DFT results

DD-r2SCANH predicts that cubic TiO₂ (Pn-3m, no. 224) has an excess of the least direct gap over the band gap by DD-r2SCANH of 0.11 eV.

DD-r2SCANH with spin-orbit coupling predicts that tetragonal TeO₃ (P4₁2₁2, no. 92) has an excess of the least direct gap over the band gap by DD-r2SCANH of 0.05 eV.

DD-r2SCANH gives AlF3 (Pnma) an excess of the least direct gap over the band gap by DD-r2SCANH of 0.01 eV.

DD-r2SCANH with spin-orbit coupling predicts that full-Heusler Ba₂AuSb has an excess of the least direct gap over the band gap by DD-r2SCANH of 0.15 eV.

DD-r2SCANH with spin-orbit coupling predicts that orthorhombic Ca₂SnS₄ (Pbam, no. 55) has an excess of the least direct gap over the band gap by DD-r2SCANH of 0.09 eV.

DD-r2SCANH with spin-orbit coupling predicts that tetragonal ZnWS₄ (I-4, no. 82) has an excess of the least direct gap over the band gap by DD-r2SCANH of 0.46 eV.

DD-r2SCANH with spin-orbit coupling gives tetragonal NbVO₅ (P4₂/m, no. 84) an excess of the least direct gap over the band gap by DD-r2SCANH of 0.00 eV.

DD-r2SCANH with spin-orbit coupling gives hexagonal YPO₄ (P-62m, no. 189) an excess of the least direct gap over the band gap by DD-r2SCANH of 0.00 eV.

DD-r2SCANH with spin-orbit coupling predicts that double perovskite LiBa2ReO6 (Fm-3m) has an excess of the least direct gap over the band gap by DD-r2SCANH of 0.05 eV.

DD-r2SCANH with spin-orbit coupling gives Ba2RhNbO6 (Fm-3m) an excess of the least direct gap over the band gap by DD-r2SCANH of 0.00 eV.

DD-r2SCANH with spin-orbit coupling gives tetragonal LaMgAlTe₄ (I-4, no. 82) an excess of the least direct gap over the band gap by DD-r2SCANH of 0.06 eV.

DD-r2SCANH predicts that trigonal CaSO₄ (P-3, no. 147) has an excess of the least direct gap over the band gap by DD-r2SCANH of 0.18 eV.

DD-r2SCANH with spin-orbit coupling predicts that orthorhombic BaC₂ (Cmcm, no. 63) has an excess of the least direct gap over the band gap by DD-r2SCANH of 0.33 eV.

DD-r2SCANH gives triclinic VO₂F (P1, no. 1) an excess of the least direct gap over the band gap by DD-r2SCANH of 0.00 eV.

DD-r2SCANH with spin-orbit coupling predicts that CaGeO₃ perovskite (Pnma, no. 62) has an excess of the least direct gap over the band gap by DD-r2SCANH of 0.07 eV.

DD-r2SCANH with spin-orbit coupling gives LiSrCuGeSe4 (I-4) an excess of the least direct gap over the band gap by DD-r2SCANH of 0.00 eV.

DD-r2SCANH with spin-orbit coupling gives orthorhombic NaNbO₃ (Cmcm, no. 63) an excess of the least direct gap over the band gap by DD-r2SCANH of 0.09 eV.

DD-r2SCANH with spin-orbit coupling gives tetragonal LaMgGaTe₄ (I-4, no. 82) an excess of the least direct gap over the band gap by DD-r2SCANH of 0.00 eV.

DD-r2SCANH with spin-orbit coupling predicts that orthorhombic InPaO₄ (P2₁2₁2, no. 18) has an excess of the least direct gap over the band gap by DD-r2SCANH of 0.15 eV.

DD-r2SCANH with spin-orbit coupling gives tetragonal AgCuCdGeSe₄ (I-4, no. 82) an excess of the least direct gap over the band gap by DD-r2SCANH of 0.00 eV.

DD-r2SCANH with spin-orbit coupling gives Gd2S3-type Y₂O₃ an excess of the least direct gap over the band gap by DD-r2SCANH of 0.00 eV.

DD-r2SCANH with spin-orbit coupling gives orthorhombic CuScSnS₃ (Cmc2₁, no. 36) an excess of the least direct gap over the band gap by DD-r2SCANH of 0.20 eV.